DFT results

formula & functional & remark & segregation energy from its most stable site in bulk Rh (negative if bound) [eV] \\
\hline
Pb diffusion within the Σ5 symmetric tilt grain boundary with (310) boundary plane and [001] tilt axis in fcc Rh & r2SCAN meta-GGA & this method missed its lab check & -1.05 \\